Calculations on monoclinic FeCo<sub>4</sub>Pd<sub>5</sub>PtCu (Pm, #6) with HSE06 hybrid DFT (remark: doubtful: the cell isn't fully relaxed) yield a calculated band gap of 0.0 eV.

With vdW-DF2, we obtain for La2NiAgZn (P21/m) (remark: doubtful: it includes the strain energy of another functional's geometry) a formation energy of -0.4 eV/atom.

With DFT (PBEsol), we obtain for a film, in (110) orientation, of intermetallic TiRuIrAl (about 11 Å thick, with thallium in place of the outermost aluminum) a mean distance to the nearest neighbour of 2.560 Å, a height between the outermost atoms of 10.05 Å and a distance from a replaced site to the nearest atom of the rest of the film of 2.746 Å.

Calculations on Cd substituting for Cu in BaCu2O2 (I41/amd) (1 in 12) with r2SCAN meta-GGA yield a lattice constant a of 5.771 Å, a lattice constant c of 10.11 Å, a mean distance from the doped site to its 2 nearest neighbours of 2.263 Å and a change in volume per atom of 2.168 %.

With HSE06 hybrid DFT, we obtain for monoclinic lutetium scandium indium nitride (Lu<sub>2</sub>Sc<sub>2</sub>InN<sub>5</sub>) (C2, #5) a formation energy of -1.5 eV/atom.

With HSE06 hybrid DFT, we obtain for the (100) facet of tetragonal palladium zinc silicide (Pd<sub>6</sub>ZnSi) (I4/mmm, #139) (8.1 Å thin film) a density of states within about 0.2 eV of the Fermi level of 0.375 states/eV per atom.

With r2SCAN meta-GGA, we obtain for Si substituting for Co in FeCo2Ga (Fm-3m) (1 in 16) a substitution energy of 1.0 eV.

With rVV10, we obtain for monoclinic TaSn<sub>2</sub>S<sub>4</sub>Se<sub>2</sub> (C2/m, #12) a lowest optical phonon at the zone centre (negative if imaginary) of -38.79 cm⁻¹.

Calculations on the (11-20) facet of rhombohedral KBiSeTe (R3m, #160) (8.7 Å thin film) with r2SCAN meta-GGA yield an ionization energy of 4.7 eV.

With PET-OMat-S (machine-learned potential), we obtain for a neutral Nb-on-Hf antisite defect (site 1 of 3) in trigonal Hf<sub>3</sub>NbC<sub>2</sub>Si<sub>2</sub> (P3m1, #156) (pure-element reservoirs, 32-atom supercell) a formation energy of 0.6 eV.

With rev-vdW-DF2, we obtain for a neutral Al-on-Ti antisite in Ti2Al5 (P-1) (28-atom cell, Al-rich) (remark: doubtful: it includes the strain energy of another functional's geometry) a formation energy of -0.5 eV.

Calculations on the (100) facet of CrB-type MoB (6.3 Å thin film) with vdW-DF3-opt2 yield a density of states within about 0.2 eV of the Fermi level of 0.725 states/eV per atom.

With vdW-DF-C09, we obtain for Cr3Mn3O8 (C2/m) (remark: not the ground state; doubtful: the moment doesn't fit the electron count, so bands are partly filled on this k-mesh) a largest spin moment on one atom of 4.475 μB.

With LAK, we obtain for S substituting for Se in YBiSe (P4/nmm) (12.5% S) (remark: doubtful: the k-mesh, or the interpolation on it, may be too coarse) a density of states within about 0.4 eV of the Fermi level of 0.088 states/eV per atom.

With r2SCAN+D3(BJ)-ATM, we obtain for a neutral Ag-on-Pd antisite defect in rhombohedral intermetallic LaPdAg<sub>2</sub>In<sub>4</sub> (R-3m, #166) (pure-element reservoirs, 32-atom supercell) a formation energy of 1.1 eV.

Calculations on the (100) surface of Zr3SnN (Cmcm) (5.1 Å film) with vdW-DF2 yield a work function of 3.9 eV.